Computed values

DFT-PBE predicts that ScIrSi3 in I4mm has a near-Fermi-level density of states (DOS, window half-width ≈ 0.2 eV) of 0.320 states/eV per atom.